Calculated properties

With rev-vdW-DF2//r²SCAN+rVV10, we obtain for the reaction O-H* + O-GaCl2* → (O)2GaCl* + HCl (later ligand exchange; following O-H* + GaCl3 → O-GaCl2* + HCl; the grafted Ga is bonded to one O and one OH of the surface) on SiO2 (amorphous, OH coverage 4.1 nm⁻²) (periodic cell with a 1.45 nm² cross section) (remark: r2SCAN+rVV10 missed its lab check on barriers; one patch of a glass that a learned potential made; other bonds change too) a reverse barrier from the adsorbed products of 0.32 eV and an overall activation energy (maximum energy increase from any state to any later state, including desorption) of 1.73 eV. Calculations on a surface Zr atom (bonded to 6 O, and to N of the adsorbate; 1.6 Å below the adsorbate-free surface's top heavy atom) beside intact adsorbed imidazole on hydroxylated m-ZrO2(-111) at a bridging OH coverage of 4.5 nm⁻² (surface coverage 0.75 nm⁻²) with r²SCAN+rVV10 yield a shortest Zr–O bond of 2.05 Å, a maximum bond distance r_max(Zr–O) of 2.33 Å and a surface–adsorbate Zr–N bond length of 2.40 Å. Calculations on the reaction MoHCp(CO)3* → MoH(CO)3* + (Cp)* on Mo(110) precovered with 9.1 NH per nm² (simulation cell of 1.75 nm² in the surface plane) with r²SCAN+rVV10//rev-vdW-DF2 (remark: the same calculation in rev-vdW-DF2 missed its lab check on clean surfaces' barriers; the layer has a lower arrangement that the search missed; the barrier may be far too high, as the path may not begin at the reactant's lowest pose; only an estimate, as no saddle converged; the clean surface's value is doubtful) yield a transition-state energy relative to that on the clean surface, both referenced to the gas phase of 1.87 eV. With r²SCAN + Landauer transport, we obtain for a symmetric Σ9 (221)[1-10] tilt boundary with Mn-for-Al substitution in NiAl (CsCl prototype) (1.35 solute atoms/nm²) (remark: this method missed its lab check on pure metals' clean boundaries; a lower structure may exist; what a magnetic solute adds depends strongly on the functional; may not be converged) a RA_doped − RA_clean of 0.030 fΩ m², an area-normalized resistance of 1.14 fΩ m², an average probability of electron reflection of 54.8 % and a conductance per area from the Landauer formula of 0.4797 ×10¹⁵ S/m². Calculations on the third saddle point along the aqueous F⁻-mediated Si-N bond breaking of SiF3-NHSiF3 (cluster model for silicon nitride) (3 further explicit waters, etchant at 1 mol/L, associative path; at this point: 3 H transfers) with ωB97M-V/SMD//B3LYP-D4 yield a Si–N(leaving group) Wiberg bond index of 0.48, a partial charge on the central Si from IAO population analysis of 1.94 e and a leaving N atom charge (IAO) of -1.18 e. Calculations on an N atom (in C2H6N; bonded to 2 C, and to Ga of the surface) of reacted SiH(NMe2)3 (split into C4H13N2Si (on Ga and N) and C2H6N (on Ga)) on bare GaN(10-10) (coverage 1.01 per nm²) with HSE06 ΔSCF on r²SCAN+rVV10 geometries (remark: not checked against measurements; other products may be lower) yield a ΔE_B(N 1s) relative to gas-phase 3DMAS (N bound to 2 C and Si) of -1.20 eV. With RPBE//rev-vdW-DF2, we obtain for the reaction of adsorbed Al(CH3CH(CH2)CH3) with adsorbed H to form adsorbed Al and adsorbed CH3CH(CH3)CH3 on the Al/Ru-terminated RuAl(110) surface a barrier height from the separately adsorbed reactants of 1.95 eV. Calculations on a defect pair of vanadium incorporated on the Si sublattice and Ge incorporated on the Si sublattice in 4H-SiC (4H polytype, charge 0, spin 1/2, on the hexagonal site of Si and the quasi-cubic site of Si, about Cs symmetry, nucleus: Si with 4 C at 1.87 to 1.89 Å, 3.05 Å from the atom with the most spin, mean of 2 alike) with r²SCAN on HSE06 geometries yield a net unpaired spin inside the atomic Voronoi polyhedron of 0.008 electrons.